First-principles data

MnCo2Ge (space group Cmmm) | PBEsol+DMFT | largest lasting moment of a d shell in the paramagnet 3.375 μB | largest instantaneous moment of a d shell 3.559 μB
VCoGe (space group Pnma) | PBEsol+DMFT | largest lasting moment of a d shell in the paramagnet 0.369 μB | largest instantaneous moment of a d shell 1.953 μB | mass enhancement of the quasiparticles 1.448
wolframite-type InVO4, Cu on the vanadium site, 1 in 4 | PBEsol+DMFT | largest lasting moment of a d shell in the paramagnet 0.000 μB | largest instantaneous moment of a d shell 1.454 μB
Mo2CrRuN4(10-10) slab (space group P-3m1), 7.3 Å film | PBEsol+DMFT | largest lasting moment of a d shell in the paramagnet 1.713 μB | largest instantaneous moment of a d shell 2.466 μB | mass enhancement of the quasiparticles 2.142